DFT results

With r²SCAN + one-dimensional multiphonon theory with HSE06 coupling, we obtain for a sulfur dopant on a carbon site in 4H-silicon carbide (P63mc, #186) (h configuration on the C sublattice, M(q = +2) = 0 μ_B, M(q = +1) = 1 μ_B) (remark: from an extrapolated curve; near or past the s-wave limit, so it only shows fast capture; such values missed their lab check badly, and real capture can be far faster) a direct multiphonon capture cross-section at 300 K (electron capture at charge +2) of 7e-13 cm².

With r²SCAN + one-dimensional multiphonon theory with HSE06 coupling, we obtain for an arsenic dopant on a silicon site in low quartz (silica) (spin magnetic moments of 0 and 1 μB in charge states +1 and 0, respectively) (remark: one charge is never the lowest (negative U); such values missed their lab check badly, and real capture can be far faster) a direct multiphonon capture cross-section at 300 K (hole capture at charge 0) of 1.5e-17 cm².

With HISS + one-dimensional multiphonon theory with HSE06 coupling, we obtain for an arsenic dopant on a silicon site in β-silicon nitride (net spin moment: 1 μB for charge 0, 0 μB for charge -1, metastable defect configuration for charge -1) (remark: one charge is never the lowest (negative U); one vibration describes it poorly; from an extrapolated curve; other routes probably dominate; depends on where the coupling is taken; such values missed their lab check badly, and real capture can be far faster) a direct multiphonon capture cross-section at 300 K (hole capture at charge -1) of 5.1e-24 cm².

Calculations on Cu on Hf's site in monoclinic HfO2 (P21/c) (net spin 2 μB at charge -1 and 1 μB at charge -2, in a metastable form at charge -1) with DD-r²SCAN + one-dimensional multiphonon theory with HSE06 coupling (remark: the host also self-traps holes; from an extrapolated curve; near or past the s-wave limit, so it only shows fast capture; such values missed their lab check badly, and real capture can be far faster) yield a direct multiphonon capture cross-section at 300 K (hole capture at charge -2) of 1.5e-14 cm².